## TiMoC(1 0 0) surface (I-4m2), d_slab = 6.4 Å
GGA-PBE results
⟨dNN⟩: 2.037 Å
slab thickness d between the centres of the outermost atoms: 4.552 Å
shortest interatomic distance d_min: 1.966 Å

## W2Mo2Te7Se, nanosheet
MS2 results
electronic DOS in a window of about ±0.4 eV centered on the Fermi energy: 0.222 states/eV per atom

## Al (Fm-3m), Cd substituting for Al, 1 in 27
GGA-PBE results
remark: doubtful
energy of substitution: 0.54 eV

## InGaO3 (R3c)
GGA-PBE results
heat of formation: -1.66 eV atom⁻¹

## TaNbO5 (Pm), neutral O vacancy (site 5 of 5), 28-atom cell
GGA-PBEsol results
average outward displacement of the defect's nearest neighbors: 0.308 Å
maximum host-atom displacement: 0.376 Å

## ZnTe (I-4m2), neutral zinc antisite on the tellurium site, in-plane strain: -1% biaxial, plane: (001), cell size: 32 atoms, μ_Te at the Te-rich limit
GGA-PBE results
energy of formation: 3.99 eV

## HfO2 (P42/nmc), (100) surface, 3.6 Å film
PBE0@PBE results
VBM depth below vacuum: 7.62 eV

## beta-Si3N4(0001) surface, d_slab = 4.4 Å
GGA-PBEsol results
surface energy per unit area: 3.04 J m-2
lab value: Si3N4 (phase not stated): mean surface energy = 1.8 J/m² (clean powder surface)

## MnFeB2 (Pmc21), (010) surface, 4.0 Å film
GGA-PBEsol results
total magnetic moment per atom: 0.66 μB per atom

## Zn2STe(11-20) surface (R3m), d_slab = 6.1 Å
GGA-PBE results
VBM depth below vacuum: 5.48 eV

## Li2HOI(0 0 1) surface (Pnma), d_slab = 13.0 Å
PBE+D4 results
electron affinity: 1.89 eV

## Pt2SSe2Te (P3m1)
PBE+D3(BJ) results
remark: doubtful
electronic DOS in a window of about ±0.4 eV centered on the Fermi energy: 0.293 states/eV per atom

## CaAl2SnO6 (R-3)
SevenNet-0 (machine-learned potential) results
elastic stiffness constant C44: 33.56 GPa
maximum zone-centre phonon frequency ω_max of the modelled cell: 616.7 cm^-1
Poisson's ratio (Voigt–Reuss–Hill average): 0.279
longitudinal sound velocity vl (polycrystalline): 6.914 km/s
S-wave velocity of the polycrystalline material: 3.827 km/s
Debye temperature from elastic wave velocities: 543.8 K

## BiSbSTe2 (R3m), nanosheet, 1 monolayer
LDA+SOC results
remark: doubtful: it includes the strain energy of another functional's geometry
heat of formation: -0.17 eV atom⁻¹

## Ga6TeS2Se3 (P321)
PET-OMAD-S+D3(BJ) (machine-learned potential) results
volume per atom: 22.9 Å^3/atom

## GeSb2Te4 (R-3m), (10-11) surface, 11.3 Å film
GGA-PBEsol results
surface energy per unit area: 0.37 J m-2